Computed values

rev-vdW-DF2 gives Al(CH3CH(CH2)CH3)Cp adsorbed on Al-terminated Al3Ti(110) (remark: some starts fell apart, so it may be short-lived) a minimum adsorbate–surface Al–Ti distance of 2.73 Å, a shortest adsorbate-surface Al-Al bond length of 2.79 Å, a minimum adsorbate–surface C–Al distance of 2.41 Å, a longest intra-adsorbate Al-C bond length of 2.55 Å and a longest C–C bond in the adsorbed species of 1.54 Å.